Computed values

We ran ωB97X-D3(BJ) on the exit-channel complex of the gas-phase NbBr₅ + Al(CH₃)₂Cl → NbBr₄Cl + Al(CH₃)₂Br ligand exchange (singlet spin state) and found that its distance between the Al and Br atoms that become bonded in the reaction is 2.44 angstrom and its Al-Br MBO (bond formed on reaction) is 0.56. When a ligand-exchange intermediate for SiBr₄(g) + AlH(CH₃)₂(g) → SiHBr₃(g) + Al(CH₃)₂Br(g) (2S+1 = 1, both reactant-side and product-side bonds present) is calculated with ωB97X-D3(BJ), the distance between the Al and Br atoms that become bonded in the reaction is 2.46 angstrom and the Al-Br MBO (bond formed on reaction) is 0.57. We ran ωB97X-D3(BJ) on the exit-channel complex of the gas-phase ScBr₃ + AlI₃ → ScBr₂I + AlBrI₂ ligand exchange (singlet spin state) and found that its distance between the Al and Br atoms that become bonded in the reaction is 2.41 angstrom and its Al-Br MBO (bond formed on reaction) is 0.68. We ran PBE0-D3(BJ) on gaseous AlBr3(NCMe) (NCMe: acetonitrile) and found that its Al-Br bond length (central atom to ligand) is 2.267 angstrom, its Al-N bond length (central atom to ligand) is 1.967 angstrom, its IAO net atomic charge on the central aluminum atom is 0.80 e and its q(Al) of the central atom from Bader analysis is 2.39 e. We ran PBE0-D3(BJ) on gaseous AlBr3(OMe2) and found that its Al-Br bond length (central atom to ligand) is 2.275 angstrom, its Al-O bond length (central atom to ligand) is 1.920 angstrom, its IAO net atomic charge on the central aluminum atom is 0.82 e and its q(Al) of the central atom from Bader analysis is 2.39 e. We ran PBE0-D3(BJ) on gaseous AlBrCl2 and found that its Al-Br bond length (central atom to ligand) is 2.22 angstrom, its Al-Cl bond length (central atom to ligand) is 2.07 angstrom, its Knizia IAO charge on the central Al atom is 0.97 e and its Bader partial charge on the central aluminum atom is 2.37 e. We ran ωB97X-D3(BJ) on gaseous AlBrI⁺ (singlet, cation of: bromoiodoaluminium) and found that its Al–Br distance is 2.145 angstrom, its Al–I distance is 2.333 angstrom and its ∠Br–Al–I is 180 degrees. When gaseous AlBr (name: aluminium monobromide) is calculated with ωB97X-D3(BJ), the Al–Br distance is 2.301 angstrom. When the first-order saddle point on the gas-phase ligand-exchange pathway from TiBr₄ + Al(C₂H₅)₃ to Ti(C₂H₅)Br₃ + Al(C₂H₅)₂Br (singlet PES, step 1/2) is calculated with ωB97X-D3(BJ), the distance between the Al and Br atoms that become bonded in the reaction is 2.65 angstrom and the Al-Br MBO (bond formed on reaction) is 0.28. We ran ωB97X-D3(BJ) on a ligand-exchange intermediate for TaBr₅(g) + Al(CH₃)₃(g) → Ta(CH₃)Br₄(g) + Al(CH₃)₂Br(g) (2S+1 = 1, both reactant-side and product-side bonds present) and found that its distance between the Al and Br atoms that become bonded in the reaction is 2.40 angstrom and its Al-Br MBO (bond formed on reaction) is 0.58. When gaseous AlBr3(PMe3) (name: tribromo(trimethylphosphine)aluminium) is calculated with ωB97X-D3(BJ), the Al(center)–Br(ligand) distance is 2.274 angstrom, the Al–P distance is 2.371 angstrom, the Br-Al-Br bond angle is 116 degrees and the ∠Br–Al–P is 102 degrees. We ran ωB97X-D3(BJ) on the pre-reaction complex of the gas-phase ligand exchange TaBr₅ + AlH(CH₃)₂ → TaHBr₄ + Al(CH₃)₂Br (singlet spin state) and found that its distance between the Al and Br atoms that become bonded in the reaction is 2.39 angstrom and its Al-Br MBO (bond formed on reaction) is 0.62.